Computed values

non-crystalline HfO₂ carrying 6.7 OH per nm² of surface, surface Hf atom (bonded to 6 O, and to F of the adsorbate; 3.1 Å below the adsorbate-free surface's top heavy atom) beside intact adsorbed CF2, coverage 0.84 per nm² by HSE06 ΔSCF on r2SCAN+rVV10 geometries (remark: its lab check passed, but had no case like this; one small patch, and a learned potential made the glass; partly dissociated, with a bond stretched by over 18%; at best metastable, as a reacted form is lower; a bond of the surface opens; less sure for a transition metal in a compound) → Hf 4f7/2 chemical shift referenced to the substrate's own Hf 4f7/2 line 0.47 eV